Computed values

r2SCAN run on cubic Sr3ZnO in Pm-3m, no. 221, on the lattice of Ca3ZnO finished: mean distance to the nearest neighbour = 2.601 Å, mean distance from the Sr site to its 2 nearest neighbours = 2.402 Å
r2SCAN run on monoclinic WO3 in P2_1/c, no. 14, +1.2% shear strain between [001] and [010] (remark: doubtful: two programs disagree under PBEsol) finished: mean distance to the nearest neighbour = 1.787 Å, shortest distance from O to its first shell of neighbours = 1.751 Å
r2SCAN run on hexagonal WZrC2 in P-6, no. 174, on the lattice of WTiC2 finished: mean distance to the nearest neighbour = 2.106 Å, mean distance from the Zr site to its first shell of neighbours = 2.210 Å
HSE06 run on tetragonal ordered In0.8Ga0.2P in I-4, no. 82, -4.5% uniaxial strain along [100], other dimensions held finished: mean distance to the nearest neighbour = 2.425 Å, shortest distance from Ga to its first shell of neighbours = 2.340 Å, longest distance from Ga to its first shell of neighbours = 2.354 Å
PBEsol run on rhombohedral Ca2AgO6I in R3, no. 146, +4.5% uniaxial strain along [1-100], other dimensions held finished: mean distance to the nearest neighbour = 2.031 Å, shortest distance from Ag to its first shell of neighbours = 2.235 Å, longest distance from Ag to its first shell of neighbours = 2.258 Å
r2SCAN run on monoclinic RbSiH2 in C2, no. 5, +2% biaxial strain in the (100) plane, other dimensions held finished: mean distance to the nearest neighbour = 1.886 Å, shortest distance from Si to its first shell of neighbours = 1.538 Å, longest distance from Si to its first shell of neighbours = 1.543 Å
r2SCAN run on monoclinic Rb2BiSbO4 in C2, no. 5, +3% uniaxial strain along [100], other dimensions held finished: mean distance to the nearest neighbour = 2.229 Å, shortest distance from Bi to its first shell of neighbours = 2.088 Å, longest distance from Bi to its first shell of neighbours = 2.320 Å
r2SCAN run on orthorhombic TaZrCN in Pmm2, no. 25, on the lattice of HfZrCN finished: mean distance to the nearest neighbour = 2.282 Å, mean distance from the Ta site to its 6 nearest neighbours = 2.270 Å
HSE06 run on tetragonal Ba4Ge3O10 in I4/mmm, no. 139, +1.5% uniaxial strain along [110], other dimensions held finished: mean distance to the nearest neighbour = 2.123 Å, shortest distance from O to its first shell of neighbours = 1.860 Å, longest distance from O to its first shell of neighbours = 1.981 Å
r2SCAN run on tetragonal Ti2NbB2 in P4/mbm, no. 127, on the lattice of Ti2VB2 finished: mean distance to the nearest neighbour = 2.121 Å, mean distance from the Nb site to its 12 nearest neighbours = 2.600 Å
r2SCAN run on tetragonal K2AgSbO4 in I-4, no. 82, on the lattice of K2NaSbO4 finished: mean distance to the nearest neighbour = 2.159 Å, mean distance from the Ag site to its 4 nearest neighbours = 2.305 Å
r2SCAN run on Li4In3Ga in P4/mmm, on the lattice of Mg4In3Ga finished: mean distance to the nearest neighbour = 3.039 Å, mean distance from the Li site to its 12 nearest neighbours = 3.138 Å
r2SCAN+D3(BJ) run on As4S3O in P1, +3% biaxial strain in the (001) plane, other dimensions held finished: mean distance to the nearest neighbour = 2.126 Å, shortest distance from S to its first shell of neighbours = 2.273 Å, longest distance from S to its first shell of neighbours = 2.353 Å
r2SCAN run on bronze-phase TiO2, +1.5% uniaxial strain along [001], other dimensions held finished: mean distance to the nearest neighbour = 1.855 Å, shortest distance from O to its first shell of neighbours = 1.770 Å, longest distance from O to its first shell of neighbours = 2.168 Å
r2SCAN run on tetragonal RbAlTe2 in I4/mcm, no. 140, on the lattice of KAlTe2 finished: mean distance to the nearest neighbour = 2.852 Å, mean distance from the Rb site to its 10 nearest neighbours = 3.647 Å
r2SCAN run on MgZrN2 in R-3m, +2% biaxial strain in the (0001) plane, other dimensions held finished: mean distance to the nearest neighbour = 2.266 Å, shortest distance from Mg to its first shell of neighbours = 2.324 Å, longest distance from Mg to its first shell of neighbours = 2.324 Å
r2SCAN run on tetragonal YNiSiN in P4/nmm, no. 129, on the lattice of LaNiSiN finished: mean distance to the nearest neighbour = 2.059 Å, mean distance from the Y site to its 5 nearest neighbours = 2.639 Å
r2SCAN+D3(BJ) run on trigonal ZrTiSnS6 in P3m1, no. 156, on the lattice of ZrTiSnSe6 finished: mean distance to the nearest neighbour = 2.558 Å, mean distance from the S site to its 3 nearest neighbours = 2.558 Å
r2SCAN run on trirutile-type MgTa2O6, +3% biaxial strain in the (001) plane, other dimensions held finished: mean distance to the nearest neighbour = 2.006 Å, shortest distance from O to its first shell of neighbours = 1.979 Å, longest distance from O to its first shell of neighbours = 2.173 Å
r2SCAN run on orthorhombic SnPbGe4 in Imm2, no. 44, +2.25% shear strain between [010] and [100] finished: mean distance to the nearest neighbour = 2.548 Å, shortest distance from Sn to its first shell of neighbours = 2.657 Å, longest distance from Sn to its first shell of neighbours = 2.855 Å
r2SCAN run on rhombohedral Mg3Nb2O8 in R-3m, no. 166, on the lattice of Mg3V2O8 finished: mean distance to the nearest neighbour = 1.873 Å, mean distance from the Nb site to its 4 nearest neighbours = 1.836 Å
r2SCAN run on orthorhombic Ti4N3O in Cmmm, no. 65, on the lattice of Zr4N3O finished: mean distance to the nearest neighbour = 2.220 Å, mean distance from the Ti site to its 6 nearest neighbours = 2.300 Å
r2SCAN run on CdHg3Zn4Se8 in P3m1, on the lattice of CdHg3Zn4S8 finished: mean distance to the nearest neighbour = 2.413 Å, mean distance from the Se site to its 4 nearest neighbours = 2.454 Å
PBEsol run on hexagonal SrAuAs in P6_3mc, no. 186, on the lattice of CaAuAs finished: mean distance to the nearest neighbour = 2.752 Å, mean distance from the Sr site to its 12 nearest neighbours = 3.195 Å